First-principles data

uncovered (110) surface of SnO2 with the rutile structure, ordered monolayer of the thiol C12H10S (R-SH → RS* + H*, R = biphenyl-4-yl, H* on a surface anion), molecules packed at 2.33 per nm², 1 to a cell / rev-vdW-DF2 (remark: sensitive to the slab's thickness) / ⟨N_bonds⟩ (molecule–surface): 1 per molecule / molecule–substrate bond length d(S–Sn): 2.52 Å
bare Ir(111) substrate, ordered monolayer of the thiol C6HF5S (R-SH → RS* + ½ H2, R = pentafluorophenyl), molecules packed at 2.62 per nm², 1 to a cell / rev-vdW-DF2 (remark: a ring has leant over, and binds through its carbons) / ⟨N_bonds⟩ (molecule–surface): 6 per molecule / average C–Ir bond length (molecule–surface): 2.14 Å / average S–Ir bond length (molecule–surface): 2.55 Å
bare wurtzite ZnO(10-10), ordered monolayer of the carboxylic acid C13H10O2 (R-COOH → RCOO* + H*, R = biphenyl-4-yl, H* on a surface anion), molecules packed at 3.98 per nm², 2 to a cell / rev-vdW-DF2 / ⟨N_bonds⟩ (molecule–surface): 2 per molecule / average O–Zn bond length (molecule–surface): 2.08 Å
bare hexagonal La2O3(0001), ordered monolayer of the sulfonic acid C6H6O3S (R-SO3H → RSO3* + H*, R = phenyl, H* on a surface anion), 3.74 molecules per nm², 2 per cell / rev-vdW-DF2 (remark: includes a rearrangement of the surface) / ⟨N_bonds⟩ (molecule–surface): 4 per molecule / average O–La bond length (molecule–surface): 2.84 Å
bare W(110) substrate, ordered monolayer of the carboxylic acid C7HF5O2 (R-COOH → RCOO* + ½ H2, R = pentafluorophenyl), molecules packed at 2.83 per nm², 1 to a cell / rev-vdW-DF2 (remark: a carboxylate has bent over, and binds through its carbon too) / ⟨N_bonds⟩ (molecule–surface): 6 per molecule / average O–W bond length (molecule–surface): 2.19 Å / average C–W bond length (molecule–surface): 2.51 Å
bare Ta(110), ordered monolayer of the thiol C7H8S (R-SH → RS* + ½ H2, R = benzyl), 4.35 molecules per nm², 2 per cell / rev-vdW-DF2 (remark: a packing with broken molecules is lower, so the layer may not last) / ⟨N_bonds⟩ (molecule–surface): 3.5 per molecule / average S–Ta bond length (molecule–surface): 2.58 Å
bare Au(111) substrate, ordered monolayer of the sulfonic acid C6H6O3S (R-SO3H → RSO3* + ½ H2, R = phenyl), molecules packed at 3.43 per nm², 1 to a cell / rev-vdW-DF2 (remark: without the herringbone reconstruction) / ⟨N_bonds⟩ (molecule–surface): 3 per molecule / average O–Au bond length (molecule–surface): 2.40 Å
pristine m-HfO2(-111), ordered monolayer of the thiol C6HF5S (R-SH → RS* + H*, R = pentafluorophenyl, H* on a surface anion), molecules packed at 3.44 per nm², 3 to a cell / rev-vdW-DF2 (remark: protons moved, so the layer isn't quite the equation's product) / ⟨N_bonds⟩ (molecule–surface): 2 per molecule